Computed values

According to r2SCAN, N on As's site next to Se on As's site in zinc-blende GaAs (F-43m) (charge +1, Cs symmetry, local vibrational mode: the highest of 3) has a proportion of the vibrational mode's kinetic energy localised on the nitrogen of the defect of 0.94, a kinetic energy fraction of the mode localized on a Ga neighbor at 2.04 Å from the defect N of 0.04 and a displacement angle θ relative to ⟨111⟩ (defect N) of 15 deg.
According to DD-PBE0 on HSE06 geometries, substitutional Pb on the Si site (PbSi) in quartz (silicon dioxide) (P3221, trigonal) (charge -1, spin 1/2, about C1 symmetry, nucleus: Si with 4 O at 1.57 to 1.63 Å, 3.39 Å from the atom with the most spin) (remark: the isotropic part lacks core polarization) has an isotropic hyperfine interaction with the ²⁹Si nucleus of -12.3 MHz and an axial component b of the ²⁹Si hyperfine tensor (A∥ = a + 2b) of -1.26 MHz.
According to B2GP-PLYP-D3(BJ)//ωB97X-D3(BJ), the gas-phase dissociative ionization e⁻ + ScH(NMe2)2 → ScH(NMe2)⁺ + NMe2 + 2 e⁻ (remark: not checked against measurements) has a 0 K thermochemical limit for the reaction of 9.74 eV.
At the LAK ΔSCF on r2SCAN geometries level, an O atom (neighbours Ga at 1.88 Å (which has 3 O), In at 2.07 Å (5 O), In at 2.10 Å (6 O); 2.94 Å from the defect) at an O vacancy (charge 0; the missing O was bonded to 2 In, 1 Ga and 1 Zn; nearest metals Ga at 1.4 Å, In at 2.0 Å, In at 2.2 Å, Zn at 2.6 Å and Ga at 3.2 Å) in amorphous In-Ga-Zn oxide (In:Ga:Zn = 3:1:1) (remark: not checked against measurements; a learned potential made the glass; it may ionize in a larger cell) shows an O 1s core-level binding energy shift relative to the O average in the defect-free film of -0.38 eV.
At the r2SCAN level, scandium-doped HfO2, antipolar orthorhombic phase (Pbca), 6.25% of cation sites doped, 1.56% of oxygen sites vacant as compensation (clamped to the polar phase's (001) plane at +2% biaxial strain, in its own lowest orientation, one quasi-random Hf30Sc2O63 cell) (remark: not checked against measurements) shows a relative energy (polar Pca2_1 film = 0) of -20.4 meV per formula unit.
At the r2SCAN+rVV10+SOC level, vanadium on In's site in free-standing monolayer InSe (remark: such values missed their lab check) shows a (0/+) level relative to the valence band maximum of -0.01 eV, a (0/+) level's depth below the conduction band minimum of 2.06 eV, a (+1/0) transition level referenced to vacuum of -6.25 eV, a (−/0) level relative to the valence band maximum of 1.84 eV, a (−/0) level's depth below the conduction band minimum of 0.21 eV and a (0/-1) transition level referenced to vacuum of -4.40 eV.
At the PBEsol ΔSCF on r2SCAN+rVV10 geometries level, an O atom (in C3NiO3; bonded to C; one of 3 alike) of the adsorbed product of the step Ni(CO)4 → Ni(CO)3* + CO on hydroxylated m-HfO2(-111) with terminal and bridging OH coverages of 2.3 and 2.3 nm⁻² (coverage 0.76 per nm²) (remark: its lab check passed, but had no case like this; the product may have lower forms; less sure, as electrons probably drifted into a level that the hole pulls down) shows an O 1s BE (vs. E_vac of the adsorbate-free surface, one-point calibration to experiment) of 538.68 eV and an oxygen 1s core-electron binding energy shift (ΔCEBE) from the same level in the substrate of 3.33 eV.
According to LAK on r2SCAN geometries, an O atom (bonded to 3 Ga; 2.62 Å from the defect) at interstitial H (charge -1; as H on metal; nearest metals Ga at 1.5 Å, Ga at 2.5 Å, Ga at 2.8 Å, Ga at 2.9 Å and Ga at 2.9 Å) in gallium zinc oxide (amorphous, 5 Ga per 1 Zn) (remark: such values missed their lab check; a learned potential made the glass; usually not the lowest form at this charge; includes a lasting rearrangement of the glass) has a ¹⁷O quadrupole coupling constant (C_Q) of 3.88 MHz.
At the DD-r2SCAN level, substitutional Re on the Si site (ReSi) in 4H-silicon carbide (P63mc, hexagonal) (in its lowest form at each charge) (remark: not checked against measurements) shows a (−/0) level relative to the valence band maximum of 2.77 eV, a pressure coefficient of ε(0/-1) − EV of 5 meV/GPa and a pressure coefficient of the energy separation from the (0/-1) level up to the CBM of -2 meV/GPa.
At the r2SCAN+rVV10 level, the reaction Se-Se + CH3OH → Se-OCH3 + H-Se of one molecule with one Se-Se bond in a-GeSe2 (at one 2.36 Å bond picked for a low transition state, with the attacked Se bonded to 1 Ge and 1 Se, and the leaving Se to 1 Se and 1 Ge at an angle of 101° to the bond) (remark: barely checked against measurements; a learned potential made the glass; probably about 0.2 eV too low, to judge by coupled cluster on molecules; a higher saddle may lie on the way) shows a transition-state energy relative to the gas-phase molecule and pristine glass of 1.30 eV and a ΔE‡ relative to the molecule's lowest minimum beside the bond of 1.69 eV.
According to rev-vdW-DF2, Mo(PhEt)2 adsorbed on Mo(110) precovered with 9.1 CO per nm² (1.75 nm² cell, PhEt: ethylbenzene) (remark: includes a transfer of charge that depends on the cell, and is probably overstated) has a Bader charge on the adsorbate (net) of 0.93 e, a ΔWF on adsorption of -2.24 eV and a highest harmonic vibrational frequency of the adsorbate of 3123 cm⁻¹.
According to r2SCAN ΔSCF on HSE06+D3(BJ) geometries, an S atom (bonded to 3 Mo at 2.35 to 2.36 Å; 1.0 Å from the defect's centre; 1.6 Å into the monolayer MoS2 from the interface) at an S vacancy (charge 0; 1.5 Å into the monolayer MoS2 from the interface) in a stack of amorphous SiO2 on monolayer MoS2 (remark: atoms' shifts narrowly missed their lab check; one small model of the interface; includes a wider rearrangement of the stack; atoms move off their sites) has a S 2p core-level binding-energy shift relative to the mean line inside the defect-free monolayer MoS2 of -0.10 eV.
According to r2SCAN molecular dynamics, one impact of a neutral 15 eV Ar atom on initially bare Cu(111) after adding 9.1 Cl per nm² (incident along the normal, aimed at a point 0.1 Å from the middle of the widest gap between the top atoms, on a line that passes 0.09 Å from Cu 0.5 Å below the top and 1.39 Å from Cu 2.5 Å below the top, slab at 0 K, at the moment of the greatest force on the projectile) (remark: one trajectory, not a mean) has an instantaneous force on the projectile of 42.7 eV/Å, a projectile–nearest Cu distance of 1.49 Å, a depth of the projectile relative to the highest host atom (positive below, negative above) of -0.88 Å and an E_kin,proj of 1.40 eV.
At the r2SCAN+rVV10 level, an antiparallel bilayer of CdI2-type ZnCl2 with AbC AcB stacking (sites lettered from the bottom, anions in capitals) (remark: rough, as the fitted sliding curve is poor) shows a frequency of the shearing vibration between rigid layers of 17.5 cm⁻¹.
At the PBE0-D3(BJ)/SMD//B3LYP-D4 level, the aqueous cleavage of the Sn-O bond of Sn(OH)3-OGa(OH)2(H2O) (a cluster model of an oxide of In, Ga, Zn or Sn, such as IGZO or ITO) by HF with H3O⁺ (3 further explicit waters, etchant at 1 mol/L, its parts already together, a path on which the metal first binds the new group) (remark: this method missed its lab check; the change with temperature is unreliable; the metal has fewer neighbors than in many solids, so may react far more easily than its film; the metal may hold too few waters; ωB97M-V's barriers on metals are below measured ones; forms with a further bridge, which can be much lower, were left out) shows a common logarithm of the transition-state theory (TST) rate per bond per second with 1 molar pre-associated etchant at 80 °C of 4.9.
According to optB88-vdW//rev-vdW-DF2, H2O on Cp-precovered Ru(0001) (1.9 Cp/nm²) (1.59 nm² cell) (remark: the same calculation in rev-vdW-DF2 missed its lab check on clean surfaces; the clean surface's cell may differ in width) has a ΔΔE_ads vs. clean surface (positive = weaker binding) of 0.10 eV.